First-principles data

4H-SiC, Co interstitial (Co_i), 4H polytype, charge +1, spin 1, about C3v symmetry, nucleus: C with 4 Si at 1.88 to 1.90 Å, 5.01 Å from the atom with the most spin, mean of 6 alike; DD-PBE0 on HSE06 geometries; carbon-13 contact hyperfine coupling: 1.61 MHz; ¹³C anisotropic hyperfine parameter b (A∥ = a + 2b): 0.21 MHz; N↑ − N↓ in the atom's Voronoi cell: 0.003 electrons